[r2SCAN] Pt impurity at the Sigma 3 (111) symmetric tilt boundary about [1-10] in bcc Mo, 0.69 nm² per solute atom (remark: this method missed its lab check): solute segregation energy to the lowest-energy site from a substitutional site in bulk Mo (negative if bound) = -1.47 eV
[r2SCAN] Pt at the coincidence boundary between Mo (110) and TiN (001), solute occupying an Mo site 3.3 Å from the interface plane, one per 0.84 nm², surface cells matched 12:10, rotated by 26.2°, TiN strained -1.9% and -4.1% (remark: not checked against measurements; an idealized interface, with no sites tried inside the TiN): dopant or impurity segregation energy, bulk Mo substitutional site as zero (negative if trapped) = -0.78 eV
[PBEsol] Cu at the coincidence interface of Mo(110) with Ti(0001), one solute atom per 1.05 nm², matched at 15:14 surface cells, rotated by 0.4°, Ti strained by 1.4% and -0.6% (remark: not checked against measurements; an idealized interface, with no sites tried inside the Ti; the partner has distorted; may depend strongly on the coverage): solute segregation energy to the lowest-energy site from a substitutional site in bulk Mo (negative if bound) = -1.64 eV